r²SCAN run on triiron tetraoxide (Cmcm), pressure: 15 GPa (remark: not the ground state) finished: cell parameter a = 2.819 Å, unit-cell parameter b = 9.503 Å, lattice constant c = 9.610 Å, calculated density = 5.974 g/cm^3, average nearest-neighbor distance = 1.989 Å, minimum first-shell distance around Fe = 1.943 Å; vs lab value: Fe3O4 (cubic, Fd-3m) at ambient pressure: density = 5.17 g/cm³ (298 K)
vdW-DF3-opt2 run on BaCa3S4 (Cmmm), Imma order (remark: doubtful: it includes the strain energy of another functional's geometry) finished: energy difference ΔE with respect to the Cmmm ordered configuration = -0.014 meV per atom
r²SCAN run on PbSr3H2 (Cmcm) finished: aggregate shear-wave velocity VS = 2.025 km/s, Debye temperature derived from elastic moduli = 221.1 K
evGW@r2SCAN run on POCl3 (Pmn21), at 3 GPa finished: calculated minimum vertical band gap = 9.003 eV, median of the optical transition energies = 14.81 eV
TPSS run on Al3B4N6As (R3m), (0001) plane strained biaxially by +1.6%, remaining dimensions unchanged finished: near-Fermi-level density of states (DOS, window half-width ≈ 0.4 eV) = 0.057 states/eV per atom, E(ε) − E(0) = 6.672 meV per atom, direction-averaged in-plane stress σip (positive for tension) = 7.144 GPa
vdW-DF-cx run on NbCa3N3 (Cmcm) finished: me* = 0.74 m0
GGA-PBEsol run on VBiF6 (Fm-3m) finished: magnetization M = 0.2 μB per atom
M11 run on C6H8Cl6Cu2N4 (P-1), (001) plane strained biaxially by -2.4%, remaining dimensions unchanged (remark: not the ground state) finished: calculated E_gap = 8.1 eV
GGA-PBEsol run on Zn3MgS4 (P3m1) finished: me* = 0.18 m0
MACE-MPA-0 (machine-learned potential) run on CuNa2PS4 (I-42m) finished: second-order elastic constant C11 = 50.46 GPa, second-order elastic constant C12 = 32.53 GPa, second-order elastic constant C13 = 28.82 GPa, second-order elastic constant C33 = 69.39 GPa, second-order elastic constant C44 = -7.55 GPa
LMBJ run on Zn2CdMg2S5 (I-4m2) finished: hole effective mass (harmonic mean over directions) = 1.198 m0
r2SCAN+D3(BJ)-ATM run on Ba8Cu3Au3Zn2 (P1) finished: calculated E_gap = 0.0 eV